Nb2EuSi2C (P4/mmm, tetragonal) was studied in DFT (r2SCAN), where its largest atomic moment equals 6.63 μB, its magnetisation equals 0.74 T, its size of the spin polarisation at Fermi level equals 43 % and its lead of parallel spins over the best other order equals 8 meV per magnetic atom.
Within r²SCAN+U, Rb3CrO7C2 (Cmmm, orthorhombic) is found to have a largest atomic moment of 2.24 μB, a magnetisation of 0.00 T and a lead of parallel spins over the best other order of -131 meV per magnetic atom.
Within DFT (r2SCAN), Cu2LaBaO5 (P4/mmm, tetragonal) is found to have a largest atomic moment of 0.27 μB, a magnetisation of 0.00 T, a size of the spin polarisation at Fermi level of 0.0 % and a lead of parallel spins over the best other order of -2 meV per magnetic atom.
CrBrCl (I41md) was studied in r²SCAN+U, where its largest atomic moment equals 3.47 μB, its magnetisation equals 0.00 T and its lead of parallel spins over the best other order equals -9 meV per magnetic atom.
Within DFT (r2SCAN), Co2ZnGa (I4/mmm) is found to have a largest atomic moment of 1.16 μB, a magnetisation of 0.00 T, a size of the spin polarisation at Fermi level of 0.0 % and a lead of parallel spins over the best other order of -31 meV per magnetic atom.
Within r²SCAN+rVV10, Eu2SbI (R-3m, rhombohedral) (remark: the magnetic order is undecided) is found to have a largest atomic moment of 6.91 μB, a magnetisation of 0.00 T, a size of the spin polarisation at Fermi level of 0.0 % and a lead of parallel spins over the best other order of -2 meV per magnetic atom.
Ba3Mn2As2Te2 (I4/mmm) was studied in DFT (r2SCAN), where its largest atomic moment equals 3.97 μB, its magnetisation equals 0.00 T and its lead of parallel spins over the best other order equals -430.8 meV per magnetic atom.
Within r²SCAN+rVV10, EuPbS2 (P4/mmm, tetragonal) (remark: the magnetic order is undecided) is found to have a largest atomic moment of 6.80 μB, a magnetisation of 0.00 T, a size of the spin polarisation at Fermi level of 0.0 % and a lead of parallel spins over the best other order of -4 meV per magnetic atom.